Ba1 F6 Mn1 Zn1(10-10) surface [P312], terminated by half a layer of BaF2 over Zn, from the bulk band edges by r2SCAN+U -> electron affinity 2.29 eV
NiPd2 [I4/mmm], (101) surface, ending in half a plane of Ni over Pd by DFT (r2SCAN) -> surface energy 1.80 J/m2
Bi1 Cu1 O1 Te1 [P4/nmm], neutral vacant Bi site (Va_Bi), Bi-rich by DFT (r2SCAN) -> unrelaxed formation energy 1.53 eV
AgHg2AlS4 [I-42m], neutral S vacancy, S-rich by DFT (r2SCAN) -> unrelaxed formation energy 3.47 eV, change of net moment 0.0 μB
Al2 Ca1 O4(11-20) surface [P63], terminated by O over 2 Al, from the bulk band edges by DFT (r2SCAN) -> electron affinity 2.71 eV
Ca1 Co2 P2(0 0 1) surface [I4/mmm], terminated by P over 2 Co by DFT (r2SCAN) -> work function 5.07 eV
Pb2ZrTiO6 [R3m], interstitial Co by DD-RSH-CAM (remark: further charges may be stable) -> emission width at 300 K (electron capture at charge +3) 0.61 eV
delafossite AgScO2, interstitial O (O_i) by r2SCAN with HSE06 band edges (remark: further charges may be stable) -> unpaired electrons (charge +1) 1, unpaired electrons (charge 0) 2, unpaired electrons (charge -1) 1, unpaired electrons (charge -2) 0.00
ThCr2Si2-type SrCo2P2(1 0 1) surface [I4/mmm], terminated by half a layer of Sr over Co by DFT (r2SCAN) -> outer atoms move out from slab middle (Sr) -0.22 Å
Al1 Ga2 N3 [Imm2], N-on-Al antisite (N_Al) by DD-RSH-CAM -> transition level above valence band (+2/+1) 1.48 eV, transition level below conduction band (+2/+1) 2.85 eV, transition level above valence band (+1/0) 2.68 eV, transition level below conduction band (+1/0) 1.64 eV, transition level above valence band (0/-1) 2.78 eV, transition level below conduction band (0/-1) 1.54 eV
Cd2 H2 O6 S1 [C2/c], vacant Cd site (Va_Cd) by r2SCAN with HSE06 band edges -> transition level above valence band (-1/-2) 2.58 eV, transition level below conduction band (-1/-2) 1.99 eV
Al1 Cu1 Te4 Zn2 [I-42m], substitutional Co impurity at the Zn site (Co_Zn) by r2SCAN+rVV10 with HSE06 band edges -> unpaired electrons (charge 0) 3, unpaired electrons (charge -1) 2
V3Te4Se2 [C2/m] by r2SCAN+rVV10 -> computed layer band gap 0.00 eV
Cd1 Cu2 Ge1 Se4 [Pmn21], substitutional F impurity at the Se site (F_Se), site 4b at 0.23 0.85 0.86 by r2SCAN with HSE06 band edges -> transition level above valence band (+1/-1) 0.76 eV, transition level below conduction band (+1/-1) 0.17 eV
H6 K2 O10 Se1 Te1(1 0 -1) surface [C2/c], terminated by K over H, from the bulk band edges by DFT (r2SCAN) -> electron affinity 1.99 eV
C2H2F3KO4S(1 0 0) surface [P21/c], terminated by F over F and H by r2SCAN+rVV10 -> outer atoms move out from slab middle (F) -0.45 Å
Ag1 Ge1 O5 Sb1 [C2/c], H interstitial (H_i), in the growth that favours it most by r2SCAN with HSE06 band edges (remark: further charges may be stable) -> formation energy with Fermi level at valence band top (charge +1) -0.61 eV
Bi [I4/mmm] by r2SCAN+rVV10 -> layer strain when freed 1.0 %, layer spacing in the crystal 6.34 Å, shortest contact between layers 4.02 Å
Ag2 Hg1 S4 Si1 [I-42m], Hg-on-Ag antisite (Hg_Ag) by r2SCAN with HSE06 band edges -> transition level above valence band (+1/0) 1.51 eV, transition level below conduction band (+1/0) 0.02 eV
CaZn(CO3)2 [R-3], Li on Ca's site by hybrid DFT (HSE06) (remark: further charges may be stable) -> transition level above valence band (0/-1) 0.61 eV, transition level below conduction band (0/-1) 5.57 eV
B6 Ca1 Hf1 O18 Sr6 [R-3], substitutional Ho impurity at the Ca site (Ho_Ca) by r2SCAN with HSE06 band edges -> zero phonon line (hole capture at charge 0) 5.14 eV, relaxation energy (hole capture at charge 0) 1.35 eV, mean phonon energy (hole capture at charge 0) 78 meV, lower bound on the Huang Rhys factor (hole capture at charge 0) 17.2, classical barrier to nonradiative capture (hole capture at charge 0) 2.66 eV, emission peak if radiative (hole capture at charge 0) 3.79 eV
Br2 Cl2 Cu1 Rb2(0 0 1) surface [Cmce], terminated by Cl over Rb2CuBr2, from the bulk band edges by hybrid DFT (HSE06) -> electron affinity 4.98 eV
Ge1 Mg1 Sr1 [Pnma], substitutional Li impurity at the Mg site (Li_Mg) by r2SCAN with HSE06 band edges -> transition level above valence band (0/-1) 0.01 eV, transition level below conduction band (0/-1) 0.38 eV
B2 Ge2 O8 Sr1(1 0 0) surface [Pnma], terminated by O (out of 3 O) over 2 B, 2 O (out of 3 O) and 2 O, from the bulk band edges by hybrid DFT (HSE06) -> ionization potential 8.00 eV